Calculated properties

Within optB86b-vdW, Si2Se (Cmcm) (at 2 GPa) is found to have a volume of 21.8 Å³ per atom.